Computed values

amorphous InGaZnO4 (cooled at 270 K/ps), O atom (bonded to 3 In and 1 Ga; 3.22 Å from the defect) at interstitial H (charge -1; as H on metal; nearest metals Zn at 1.7 Å, In at 1.8 Å, Zn at 2.9 Å, Ga at 3.2 Å and In at 3.4 Å) by DFT-r2SCAN (remark: such values missed their lab check; a learned potential made the glass; usually not the lowest form at this charge; includes a lasting rearrangement of the glass) -> ¹⁷O NMR quadrupolar coupling parameter C_Q 3.01 MHz, quadrupole asymmetry parameter η 0.76
the reaction Al(C2H5)3* → Al(C2H5)2* + C2H5* on Al/Ni-terminated NiAl(110) precovered with 12.8 Al per nm², 0.94 nm² cell by rev-vdW-DF2 (remark: this method missed its lab check on clean surfaces' barriers; no saddle, as the path falls straight to the products) -> energy of the highest point on the proposed path relative to the gas-phase reactant -1.32 eV
aqueous cleavage of the Si-C bond of Si(OH)3-CH2OH (a cluster model of a low-k film, as made or after a plasma) by HF, 3 additional explicit waters, etchant concentration 1 mol/L, associative mechanism, alternative to the lowest-energy path located by r²SCAN-D4/SMD//B3LYP-D4 (remark: this method missed its lab check) -> overall free-energy barrier ΔG‡ (25 °C, largest climb from the reactants or any earlier minimum) 141.7 kJ mol⁻¹
SiO2 on Si0.75Ge0.25(001) strained to Si, O atom (bonded to 2 Si at 1.62 to 1.63 Å with an angle of 145°; 2.6 Å from the defect's centre; 1.5 Å into the amorphous SiO2 from the interface) at an O vacancy with added F (charge +1; 1.8 Å into the amorphous SiO2 from the interface) in a stack by PBEsol ΔSCF on HSE06 geometries (remark: atoms' shifts narrowly missed their lab check; one small model of the interface; the alloy is an ordered stand-in) -> defect-induced shift in the O 1s binding energy of the same atom 0.83 eV, O 1s binding-energy shift excluding final-state screening, vs. the same atom with no defect 0.97 eV, core-hole screening contribution to the O 1s shift with respect to the same atom in the absence of the defect -0.14 eV
a free-standing (110) film of 6 cation layers cut from tetragonal (P42/nmc) ZrO2, indexed on a 3.6 × 3.6 × 5.2 Å cell, with 1 NH3 taken up on each face per 26 Å² cell by one-shot HSE06 on r²SCAN+rVV10 orbitals and geometries (remark: not checked against measurements) -> bulk energy of the parent phase with respect to monoclinic P21/c bulk 96.6 meV per cation
the gas-phase reaction BiCl2(NCO) → BiCl2 + NCO by PBE0-D3(BJ) (remark: not checked against measurements) -> bond-breaking enthalpy at 298 K 284.3 kJ mol⁻¹, entropy of reaction, ΔS$_{rxn}$ (T = 298 K, P = 1 bar) 157 J/(mol K)
gas-phase ion-pair formation e⁻ + Sn(hmds) → Sn⁺ + hmds⁻ + e⁻, hmds: bis(trimethylsilyl)amido by r²SCAN-D4//ωB97X-D3(BJ) (remark: not checked against measurements) -> thermochemical threshold E$_{th}$(0 K) 7.91 eV
anatase TiO$_{2}$ co-doped with 1 Sc on Ti and 1 F on O sites per 16 formula units, stress-free Pmm2 phase, lowest-energy configuration sampled by HSE06 on r²SCAN+rVV10 geometries (remark: not checked against measurements) -> computed energy gap 3.73 eV
Hf (hafnium) [P6$_{3}$/mmc], O at a vacancy trap site by RPBE on rescaled r²SCAN geometries (remark: not checked against measurements; a site further from the vacancy may bind it more) -> log₁₀ c$_{v}$ for 50% O trapping at 100 °C (c$_{v}$ in vacancies per host atom) -2.7, log₁₀ c$_{v}$ for 50% O trapping at 400 °C (c$_{v}$ in vacancies per host atom) -1.8, log₁₀ c$_{v}$ for 50% O trapping at 800 °C (c$_{v}$ in vacancies per host atom) -1.4
the reaction NbI5* + SiH3* → NbI4* + SiH3I* on Si-terminated NbSi2(10-12) by harmonic transition-state theory on RPBE//rev-vdW-DF2 (remark: only an estimate, as no saddle converged) -> 200 °C forward rate constant per site at unit coverages, log10(k/s⁻¹) 0.5, 300 °C forward rate constant per site at unit coverages, log10(k/s⁻¹) 2.6, 400 °C forward rate constant per site at unit coverages, log10(k/s⁻¹) 4.1
PO(ads) on Al-terminated CuAl$_{2}$(001), θ phase by RPBE//rev-vdW-DF2 (remark: the same calculation in rev-vdW-DF2 missed its lab check) -> formation energy (gas-phase references: H$_{2}$O, PH$_{3}$, H$_{2}$) -1.32 eV
Ru at the Σ13 (510)[001] symmetric tilt grain boundary in bcc Mo, one solute per 0.76 nm² of boundary area by DFT-r2SCAN (remark: only its sign was checked against measurements) -> Rice-Wang embrittlement energy per solute atom, signed negative for embrittlers and positive for cohesion enhancers, solute at its lowest-energy site on either fracture surface -0.32 eV, ΔW$_{sep}$ (solute at its lowest-energy fracture-surface site) -0.07 J/m^2
zinc blende silicon carbide, $\mathrm{Sr_{Si}}$ defect, charge state +2, 2 unpaired electrons, free-carrier scattering neglected, defect concentration 1 × 10²⁰ cm⁻³ by PBEsol (partly with r²SCAN force constants) + T-matrix and Boltzmann transport (remark: the same calculation in r2SCAN missed its lab check on dopants that give free carriers; leaves out scattering by the defect's spin or reorientation; from a small supercell, whose images affect the defect strongly) -> average phonon-defect scattering rate at 2 THz due to the mass difference only 0.41 ns⁻¹, average phonon-defect scattering rate at 3 THz due to the mass difference only 2.9 ns⁻¹, average phonon-defect scattering rate at 4 THz due to the mass difference only 17 ns⁻¹, average phonon-defect scattering rate at 6 THz due to the mass difference only 260 ns⁻¹, average phonon-defect scattering rate at 8 THz due to the mass difference only 86 ns⁻¹, average phonon-defect scattering rate at 12 THz due to the mass difference only 55 ns⁻¹
the reaction Al(CH3CH(CH2)CH3)(acac)* → Al(CH3CH(CH2)CH3)* + acac* on Al-terminated RuAl(100), acac: acetylacetonate by rev-vdW-DF2 (remark: this method missed its lab check; DFT didn't follow the whole path) -> forward activation barrier from the adsorbed reactant 2.23 eV
clean Ge(001)-2×1, reaction SnCl4(g) → SnCl3* + Cl* (dissociative adsorption; the two halves go to neighbouring atoms of two dimers in one row) at whichever two nearby dimer atoms give the lowest path (bare Ge and bare Ge), 2.56 nm² cell by r²SCAN+rVV10 (remark: this method missed its lab check on barriers; no saddle was found) -> E$_{act}$, measured from the start of the reaction coordinate 0.00 eV
gas-phase reaction Sb(OtBu)3 + H2O → Sb(OH)(OtBu)2 + tBuOH by transition-state theory on ωB97M-V//PBE0-D3(BJ) (remark: not checked against measurements; the barrier from the reactants' complex may be much higher) -> log10 of the pseudo-first-order rate constant in s⁻¹ at 100 Pa of co-reactant and 200 °C -3.6, log10 of the pseudo-first-order rate constant in s⁻¹ at 100 Pa of co-reactant and 300 °C -2.7, log10 of the pseudo-first-order rate constant in s⁻¹ at 100 Pa of co-reactant and 400 °C -2.0